DFT results

compound; symmetry; case; functional; remark; result
AgAuAl2O4; P-6m2; -; HSE06 hybrid DFT; -; "calculated largest spacing between adjacent energy levels near the Fermi level 1.635 eV; calculated energy of the lowest unoccupied state relative to the highest occupied state 1.635 eV"
CdZn2S3; R3m; (11-20) surface, 7.8 Å film; HISS; -; ionization potential (IP) 7.2 eV
Fe2Te; P-3m1; 2D form, 2 layers; HSE12s; -; net magnetization 2.0 μ_B/atom
V2Zn2MgO8; C2/m; -; DFT (PBEsol); -; "direction-averaged optical dielectric constant 4.473; polarization-averaged long-wavelength refractive index 2.115"
Sn2Cu2Mg2Sr; R-3m; -; DFT (PBEsol); -; mean atomic volume 22 Å³/atom
RhMnCl6; C2; -; HSE06 hybrid DFT; -; net magnetization 0.5 μ_B/atom
HgCdOSe; Pca21; substitutional copper impurity at the mercury site, 1 in 8; optB88-vdW; doubtful: it includes the strain energy of another functional's geometry; energy of substitution 0.9 eV
VPd5; Cmmm; (100) surface, 3.8 Å film; HSE06 hybrid DFT; doubtful: it includes the strain energy of another functional's geometry; E_surf 1.5 J/m²
V5S4; I4/m; -; PBEsol+DMFT; -; "maximum long-time d-shell magnetic moment in the paramagnetic phase 0.234 μB; largest instantaneous d-electron local moment 1.855 μB; mass enhancement m*/m 1.311"
Ni3FeP2; C2/c; -; DFT (PBEsol); doubtful: it relaxed to a cell whose proportions differ from the given one's by over 8%; θD^el 432.6 K
Pd2Te3; R-3m; -; r2SCAN meta-GGA; -; mean atomic volume 24 Å³/atom
BaLaAl2Ge2; P-3m1; (11-20) surface, 6.4 Å film; HSE06 hybrid DFT; -; work function Φ 3.6 eV